Al₃In₄P₃As₄ in R3m, +1% (0001) biaxial strain
functional: DFT (PBE)
computed smallest valence-to-conduction band gap at the same k-point: 0.237 eV

Hg2SeTe in P-4m2, -1.5% uniaxial strain along [001]
functional: Stillinger-Weber (force field)
remark: without LO-TO splitting
highest phonon wavenumber at q = 0 (without LO–TO splitting): 205 cm⁻¹

Fe₂LiOF₅ in Pc
functional: PBE+U
max. atomic spin moment ms: 4.320 μ_B

ordered Sn₀.₅Ge₀.₁Si₀.₄ in R3m
functional: DFT (PBE)
remark: doubtful: it includes the strain energy of another functional's geometry
formation energy from the elements: 0.2 eV per atom